Calculated properties

PBE gives Lu2VW2Si4 [P21/c] an E$_{form}$ of -0.60 eV atom⁻¹.
r²SCAN gives LiEuYF$_6$ [P312] an E$_{form}$ of -3.95 eV atom⁻¹.
r²SCAN predicts that Cs$_6$Tl$_2$Pb$_3$Sn$_4$ [P1] has an E$_{form}$ of -0.33 eV atom⁻¹.
PBE predicts that MgZrBi [P4/nmm] has an E$_{form}$ of -0.37 eV atom⁻¹.